SrFe2HfO6 [R3] by PBE → orientationally averaged effective hole mass (harmonic average) 3.082 m₀, maximum atom-resolved spin moment 3.730 μB
B4AlSbAs4 [Cm], [010], [001] shear strain component = +3% by PBE → orientationally averaged effective hole mass (harmonic average) 0.243 m₀, strain energy Es 4.639 meV/atom, σ_shear 2.988 GPa
InGaO3 [R32], under biaxial strain of -1.2% in the (0001) plane by PBE (remark: doubtful) → orientationally averaged effective hole mass (harmonic average) 2.333 m₀
AgHgAsS3 [Cc], (001) biaxial strain, ε∥ = +1%, ε⊥ = 0 by PBE → orientationally averaged effective hole mass (harmonic average) 1.236 m₀, strain energy Es 0.914 meV/atom, average of the two in-plane principal stresses (tension taken as positive) 0.820 GPa